Simulation summary

[HSE06 hybrid DFT] Pd13B2 (P-1): density of electronic states g(E) within roughly 0.4 eV on either side of the Fermi level = 0.581 states/eV per atom
[r2SCAN meta-GGA] cubic GaPdCoTi (F-43m), Hg atom occupying a Ga lattice site (Hg_Ga), 1-in-8 replacement: density of electronic states g(E) within roughly 0.4 eV on either side of the Fermi level = 0.370 states/eV per atom, spin polarization around the Fermi energy = 39.26 %, max. atomic spin moment ms = 1.583 μ_B
[HSEsol] rhombohedral ZnRh3Ca2 (R-3m), Ga atom occupying a Zn lattice site (Ga_Zn), 1-in-4 replacement: density of electronic states g(E) within roughly 0.4 eV on either side of the Fermi level = 0.399 states/eV per atom
[HSE06 hybrid DFT] Ti6VSb2 (P-62m), neutral V-on-Sb antisite, 27-atom cell: density of electronic states g(E) within roughly 0.4 eV on either side of the Fermi level = 0.696 states/eV per atom